First-principles data

Within rSCAN, Sr3TiAl2O9 (P-3m1) (biaxially strained by -0.5% in the (0001) plane) is found to have an electronic density of states near the Fermi level (within about 0.4 eV) of 0.537 states/eV per atom.
Within rev-vdW-DF2, Ta2Pt3 (Fmmm) is found to have an electronic density of states near the Fermi level (within about 0.4 eV) of 0.596 states/eV per atom.
Within r²SCAN+rVV10, W2RuCuAl8 (P312) is found to have an electronic density of states near the Fermi level (within about 0.4 eV) of 0.573 states/eV per atom.
Within GAM, AgBSe2 (C2/m) is found to have an electronic density of states near the Fermi level (within about 0.4 eV) of 0.413 states/eV per atom.